DFT results

Within PBE, AuBr4Cs [P2_1/c] is found to have a formation energy of -0.81 eV per atom.

Na2Ni3Se4 [Immm] was studied in r2SCAN, where its formation energy equals -0.57 eV per atom.

BaBiHgK [F-43m] was studied in PBE, where its formation energy equals -0.64 eV per atom.

Within r2SCAN, Be7Cu2Te8 [Pm] is found to have a formation energy of -0.34 eV per atom.

Within r2SCAN, As4Mo3Ti2 [C2/m] is found to have a formation energy of -0.60 eV per atom.

Within PBEsol, Be3CuTi2 [R-3m] is found to have a formation energy of -0.18 eV per atom.

Ag4Na2SSe2 [P-6m2] was studied in r2SCAN, where its formation energy equals -0.52 eV per atom.

Within r2SCAN, CLi5N3 [R32] is found to have a formation energy of -0.47 eV per atom.